| Formula | System | Functional | Remark | Ligand-uptake reaction energy [eV] |
|---|---|---|---|---|
| β-ZrF4(100) | reaction Zr* + F* + CH3COOH(g) → Zr(CH3COO)* + HF(g) at a top Zr atom (originally bonded to 6 F), 1.54 nm² cell | rev-vdW-DF2//r2SCAN+rVV10 | not checked against measurements | -0.52 |
| fluorinated monoclinic HfO$_{2}$($\bar{1}$11) surface at a F coverage of 18.3 nm⁻² | reaction Hf(PMe3)* + PMe3(g) → Hf(PMe3)2* at a top Hf atom (originally bonded to 6 F; already out on the surface, 6.3 Å from its lattice site), in a rebuilt form of the surface, 1.31 nm² cell | RPBE//r2SCAN+rVV10 | not checked against measurements; a state may be metastable; the surface has many rebuilt forms, and lower ones may exist; the surface is metastable, as it has a lower form | -0.34 |
| ($\bar{1}$11) facet of HfF$_{4}$ | reaction Hf(OCH3)3* + F* + Si(CH3)3(OCH3)(g) → Hf(OCH3)4* + SiF(CH3)3(g) at a top Hf atom (originally bonded to 6 F), 1.78 nm² cell | RPBE//r2SCAN+rVV10 | not checked against measurements; a state may be metastable | 0.32 |
| α-AlF$_{3}$ (11$\bar{2}$0) | reaction Al(C2H5)2* + F* + Zn(C2H5)2(g) → Al(C2H5)3* + ZnF(C2H5)(g) at a top Al atom (originally bonded to 5 F), 1.39 nm² cell | HSE06-D3(BJ)//r2SCAN+rVV10 | not checked against measurements; a state may be metastable | 1.34 |
| chlorinated ($\bar{1}$11)-oriented slab of monoclinic HfO$_{2}$ with 9.2 × 10¹⁴ chlorine atoms per cm² | reaction Hf* + Cl* + NH3(g) → Hf(NH2)* + HCl(g) at a top Hf atom (originally bonded to 4 O and 3 Cl), 1.31 nm² cell | r2SCAN+rVV10 | not checked against measurements; a state may be metastable; includes the strain of a crowded layer; may include a rearrangement of the surface | 0.09 |
| LaCl3(10-10) | reaction La(C2H5)* + Cl* + C2H6(g) → La(C2H5)2* + HCl(g) at a top La atom (originally bonded to 8 Cl), 1.96 nm² cell | r2SCAN+rVV10 | not checked against measurements | 2.96 |
| pristine rutile TiO$_{2}$(110) | reaction Ti(SCH3)2* + CH3SH(g) → Ti(SCH3)3* + H* (on O) at a top Ti atom (originally bonded to 5 O), 1.15 nm² cell | ωB97M-V//r2SCAN+rVV10 | not checked against measurements; a state may be metastable; sensitive to the slab's thickness | -0.38 |
| rutile-structured SnO$_{2}$(110) after surface fluorination to 9.3 F/nm² | reaction Sn* + THF(g) → Sn(THF)* at a top Sn atom (originally bonded to 5 O and 1 F), 1.29 nm² cell | r2SCAN+rVV10 | not checked against measurements; a state may be metastable; sensitive to the slab's thickness | 0.58 |